DFT results

Within DFT (r2SCAN), CuF4 (space group Cmce) is found to have an atomic volume of 11.6 A^3/atom.
Within r2SCAN+rVV10, BiMgBaI (space group P-3m1) is found to have an E_f of -1.23 eV per atom.
Within DFT (r2SCAN), W3MgN6 (space group P63/mmc) is found to have a magnetic moment of 0.00 μB per atom.
CoAlSi (space group Cmce) (no spin) was studied in DFT (r2SCAN), where its atomic volume equals 13.2 A^3/atom.
Mn5Ni4F18 (space group P321) (transition: Curie) was studied in r2SCAN+U fit to orders, where its TC^MFA (total-energy mapping) equals 116 K, its Weiss constant from a fit to ordered spin states equals -85 K, its magnon bandwidth from energy mapping equals 39 meV and its Dsw (energy-mapping method) equals 67 meV Å².
Co3TiB2 (space group P6/mmm) was studied in DFT (r2SCAN), where its maximum local magnetic moment equals 0.52 μB, its magnetization equals 0.00 T, its magnitude of the spin polarisation P at the Fermi energy equals 0.0 % and its energy advantage of parallel spin alignment over the best alternative arrangement equals -2 meV per magnetic atom.
FeAu(CN)3 (space group P-1) was studied in DFT (r2SCAN), where its ρ equals 3.95 g/cc, its decomposition energy (negative if stable) equals 450 meV/atom and its E_coh equals 5.25 eV per atom.
Within r2SCAN+rVV10, TiI2F2 (space group I4/mmm) is found to have an E_f of -2.24 eV per atom.